Task: estimate the r2SCAN+rVV10 result for BiSbTe₃ (R3m, no. 160).
Answer: frequency of the highest phonon mode 168 cm-1, maximum ωLO(Γ) 166 cm-1, ⟨ωph⟩ 84 cm-1, first-moment Debye temperature 162 K, maximum phonon gap width Δω_max 0 cm-1 and energy of zero-point lattice vibrations 15.7 meV/atom

Task: estimate the DFT (r2SCAN) result for LiUO2(BO3) (P21/c).
Answer: frequency of the highest phonon mode 1401 cm-1, maximum ωLO(Γ) 1401 cm-1, ⟨ωph⟩ 453 cm-1, first-moment Debye temperature 870 K, maximum phonon gap width Δω_max 193 cm-1 and energy of zero-point lattice vibrations 84.3 meV/atom

Task: estimate the DFT (r2SCAN) result for Ca₂BiVO₆ (Cmc2₁, no. 36).
Answer: frequency of the highest phonon mode 876 cm-1, maximum ωLO(Γ) 876 cm-1, ⟨ωph⟩ 339 cm-1, first-moment Debye temperature 649 K, maximum phonon gap width Δω_max 217 cm-1 and energy of zero-point lattice vibrations 63.0 meV/atom

Q: What does r2SCAN+U give for UVO5 (Pbcm)?
A: The frequency of the highest phonon mode is 1076 cm-1, the maximum ωLO(Γ) is 1046 cm-1, the ⟨ωph⟩ is 356 cm-1, the first-moment Debye temperature is 683 K, the maximum phonon gap width Δω_max is 186 cm-1 and the energy of zero-point lattice vibrations is 66.2 meV/atom.

Q: What does DFT (r2SCAN) give for AlF3 (P4/nmm)?
A: The frequency of the highest phonon mode is 822 cm-1, the maximum ωLO(Γ) is 822 cm-1, the ⟨ωph⟩ is 383 cm-1, the first-moment Debye temperature is 734 K, the maximum phonon gap width Δω_max is 0 cm-1 and the energy of zero-point lattice vibrations is 71.2 meV/atom.

Task: estimate the r2SCAN+U result for CaMnP₂O₇ (P1̄, no. 2).
Answer: frequency of the highest phonon mode 1225 cm-1, maximum ωLO(Γ) 1225 cm-1, ⟨ωph⟩ 479 cm-1, first-moment Debye temperature 918 K, maximum phonon gap width Δω_max 176 cm-1 and energy of zero-point lattice vibrations 89.0 meV/atom

Task: estimate the r2SCAN+rVV10 result for BaSrMgP2 (Cmc21).
Answer: frequency of the highest phonon mode 357 cm-1, maximum ωLO(Γ) 357 cm-1, ⟨ωph⟩ 175 cm-1, first-moment Debye temperature 336 K, maximum phonon gap width Δω_max 12 cm-1 and energy of zero-point lattice vibrations 32.6 meV/atom

When B4C (R-3m) is measured, the Debye temperature is 1300 K (rhombohedral).
Q: What does DFT (r2SCAN) give for rhombohedral B₄C?
A: The frequency of the highest phonon mode is 1783 cm-1, the maximum ωLO(Γ) is 1783 cm-1, the ⟨ωph⟩ is 749 cm-1, the first-moment Debye temperature is 1436 K, the maximum phonon gap width Δω_max is 553 cm-1 and the energy of zero-point lattice vibrations is 139.2 meV/atom.

Task: estimate the r2SCAN+rVV10 result for BaSrZnS₃ (Pnma, no. 62).
Answer: frequency of the highest phonon mode 336 cm-1, maximum ωLO(Γ) 336 cm-1, ⟨ωph⟩ 168 cm-1, first-moment Debye temperature 322 K, maximum phonon gap width Δω_max 0 cm-1 and energy of zero-point lattice vibrations 31.3 meV/atom

Task: estimate the DFT (r2SCAN) result for Cu₂InAlSe₂S₂ (C2, no. 5).
Answer: frequency of the highest phonon mode 431 cm-1, maximum ωLO(Γ) 431 cm-1, ⟨ωph⟩ 189 cm-1, first-moment Debye temperature 363 K, maximum phonon gap width Δω_max 37 cm-1 and energy of zero-point lattice vibrations 35.2 meV/atom

Q: What does DFT (r2SCAN) give for BaCu₂CoSe₄ (Ama2, no. 40)?
A: The frequency of the highest phonon mode is 275 cm-1, the ⟨ωph⟩ is 136 cm-1, the first-moment Debye temperature is 261 K, the maximum phonon gap width Δω_max is 13 cm-1, the energy of zero-point lattice vibrations is 25.3 meV/atom and the constant-volume specific heat (Cv, 298 K) is 0.299 kJ/(kg K).

Q: What does r2SCAN+rVV10 give for MnGe₂Se₄ (R3̄m, no. 166)?
A: The frequency of the highest phonon mode is 263 cm-1, the ⟨ωph⟩ is 139 cm-1, the first-moment Debye temperature is 267 K, the maximum phonon gap width Δω_max is 11 cm-1, the energy of zero-point lattice vibrations is 25.9 meV/atom and the constant-volume specific heat (Cv, 298 K) is 0.324 kJ/(kg K).

Task: estimate the r2SCAN+rVV10 result for Ge₂O₃ (R3̄, no. 148).
Answer: frequency of the highest phonon mode 736 cm-1, maximum ωLO(Γ) 736 cm-1, ⟨ωph⟩ 385 cm-1, first-moment Debye temperature 739 K, maximum phonon gap width Δω_max 33 cm-1 and energy of zero-point lattice vibrations 71.7 meV/atom

Task: estimate the r2SCAN+rVV10 result for BaBi2O4 (C2/m).
Answer: frequency of the highest phonon mode 671 cm-1, maximum ωLO(Γ) 671 cm-1, ⟨ωph⟩ 252 cm-1, first-moment Debye temperature 483 K, maximum phonon gap width Δω_max 24 cm-1 and energy of zero-point lattice vibrations 46.8 meV/atom

Q: What does DFT (r2SCAN) give for NiAs-type MgSe (P63/mmc)?
A: The frequency of the highest phonon mode is 374 cm-1, the ⟨ωph⟩ is 174 cm-1, the first-moment Debye temperature is 334 K, the maximum phonon gap width Δω_max is 0 cm-1, the energy of zero-point lattice vibrations is 32.4 meV/atom and the constant-volume specific heat (Cv, 298 K) is 0.453 kJ/(kg K).

Task: estimate the DFT (r2SCAN) result for Ti₂CdC MAX phase.
Answer: frequency of the highest phonon mode 662 cm-1, ⟨ωph⟩ 305 cm-1, first-moment Debye temperature 585 K, maximum phonon gap width Δω_max 172 cm-1, energy of zero-point lattice vibrations 56.7 meV/atom and constant-volume specific heat (Cv, 298 K) 0.367 kJ/(kg K)

Task: estimate the r2SCAN+U result for Ba₇Fe(BO₃)₆ (R3̄, no. 148) (remark: may be too low, without LO-TO splitting).
Answer: frequency of the highest phonon mode 1260 cm-1

Task: estimate the DFT (r2SCAN) result for MgSn₂O₃ (Pnma, no. 62).
Answer: frequency of the highest phonon mode 589 cm-1, maximum ωLO(Γ) 585 cm-1, ⟨ωph⟩ 295 cm-1, first-moment Debye temperature 566 K, maximum phonon gap width Δω_max 23 cm-1 and energy of zero-point lattice vibrations 54.9 meV/atom

Q: What does DFT (r2SCAN) give for Sc6Ru7Al16 (Fm-3m)?
A: The frequency of the highest phonon mode is 386 cm-1, the ⟨ωph⟩ is 235 cm-1, the first-moment Debye temperature is 451 K, the maximum phonon gap width Δω_max is 12 cm-1, the energy of zero-point lattice vibrations is 43.7 meV/atom and the constant-volume specific heat (Cv, 298 K) is 0.456 kJ/(kg K).

Q: What does DFT (r2SCAN) give for KLiN₂H₄S₂O₆ (P2₁, no. 4)?
A: The frequency of the highest phonon mode is 3497 cm-1, the maximum ωLO(Γ) is 3497 cm-1, the ⟨ωph⟩ is 808 cm-1, the first-moment Debye temperature is 1549 K, the maximum phonon gap width Δω_max is 1693 cm-1 and the energy of zero-point lattice vibrations is 150.2 meV/atom.

Task: estimate the r2SCAN+rVV10 result for AgMg₂InTe₄ (I4̄2m, no. 121).
Answer: frequency of the highest phonon mode 281 cm-1, maximum ωLO(Γ) 281 cm-1, ⟨ωph⟩ 131 cm-1, first-moment Debye temperature 252 K, maximum phonon gap width Δω_max 56 cm-1 and energy of zero-point lattice vibrations 24.5 meV/atom

Task: estimate the DFT (r2SCAN) result for MgCd3O4 (Cmmm).
Answer: frequency of the highest phonon mode 533 cm-1, maximum ωLO(Γ) 533 cm-1, ⟨ωph⟩ 255 cm-1, first-moment Debye temperature 490 K, maximum phonon gap width Δω_max 0 cm-1 and energy of zero-point lattice vibrations 47.5 meV/atom

Q: What does DFT (r2SCAN) give for Cs₂CdV₂O₆Cl₂ (Cm, no. 8)?
A: The frequency of the highest phonon mode is 1026 cm-1, the maximum ωLO(Γ) is 1017 cm-1, the ⟨ωph⟩ is 292 cm-1, the first-moment Debye temperature is 559 K, the maximum phonon gap width Δω_max is 157 cm-1 and the energy of zero-point lattice vibrations is 54.2 meV/atom.

Task: estimate the r2SCAN+rVV10 result for Cs₂Lu₇CCl₁₈ (R3̄, no. 148) (remark: has imaginary modes; may be too low, without LO-TO splitting).
Answer: frequency of the highest phonon mode 455 cm-1

Q: What does DFT (r2SCAN) give for Co₂HfAl (Fm3̄m, no. 225)?
A: The frequency of the highest phonon mode is 346 cm-1, the ⟨ωph⟩ is 213 cm-1, the first-moment Debye temperature is 408 K, the maximum phonon gap width Δω_max is 61 cm-1, the energy of zero-point lattice vibrations is 39.6 meV/atom and the constant-volume specific heat (Cv, 298 K) is 0.281 kJ/(kg K).

As measured, Bi2O3 (α, P21/c) has a Debye temperature of 316 K.
Q: What does DFT (r2SCAN) give for epsilon-Bi2O3 (Pccn)?
A: The frequency of the highest phonon mode is 618 cm-1, the ⟨ωph⟩ is 272 cm-1, the first-moment Debye temperature is 521 K, the maximum phonon gap width Δω_max is 8 cm-1, the energy of zero-point lattice vibrations is 50.5 meV/atom and the constant-volume specific heat (Cv, 298 K) is 0.223 kJ/(kg K).

Q: What does DFT (r2SCAN) give for CaCrTeO₆ (P3̄1c, no. 163)?
A: The frequency of the highest phonon mode is 744 cm-1, the maximum ωLO(Γ) is 741 cm-1, the ⟨ωph⟩ is 398 cm-1, the first-moment Debye temperature is 763 K, the maximum phonon gap width Δω_max is 25 cm-1 and the energy of zero-point lattice vibrations is 73.9 meV/atom.

Q: What does DFT (r2SCAN) give for Na₂CrTi₂Se₆ (P1̄, no. 2)?
A: The frequency of the highest phonon mode is 312 cm-1, the maximum ωLO(Γ) is 310 cm-1, the ⟨ωph⟩ is 158 cm-1, the first-moment Debye temperature is 304 K, the maximum phonon gap width Δω_max is 0 cm-1 and the energy of zero-point lattice vibrations is 29.4 meV/atom.

Q: What does r2SCAN+U give for spinel ZnCo₂O₄?
A: The frequency of the highest phonon mode is 736 cm-1, the ⟨ωph⟩ is 444 cm-1, the first-moment Debye temperature is 852 K, the maximum phonon gap width Δω_max is 0 cm-1, the energy of zero-point lattice vibrations is 82.6 meV/atom and the constant-volume specific heat (Cv, 298 K) is 0.480 kJ/(kg K).

Q: What does r2SCAN+rVV10 give for Na3SmBr6 (R-3)?
A: The frequency of the highest phonon mode is 214 cm-1, the maximum ωLO(Γ) is 214 cm-1, the ⟨ωph⟩ is 108 cm-1, the first-moment Debye temperature is 207 K, the maximum phonon gap width Δω_max is 33 cm-1 and the energy of zero-point lattice vibrations is 20.1 meV/atom.

Task: estimate the DFT (r2SCAN) result for Ti₆C₃N₂ (C2/m, no. 12).
Answer: frequency of the highest phonon mode 744 cm-1, ⟨ωph⟩ 426 cm-1, first-moment Debye temperature 817 K, maximum phonon gap width Δω_max 71 cm-1, energy of zero-point lattice vibrations 79.2 meV/atom and constant-volume specific heat (Cv, 298 K) 0.550 kJ/(kg K)

Task: estimate the DFT (r2SCAN) result for Pt2Mo-type VNi2 (Immm).
Answer: frequency of the highest phonon mode 350 cm-1, ⟨ωph⟩ 213 cm-1, first-moment Debye temperature 408 K, maximum phonon gap width Δω_max 0 cm-1, energy of zero-point lattice vibrations 39.6 meV/atom and constant-volume specific heat (Cv, 298 K) 0.405 kJ/(kg K)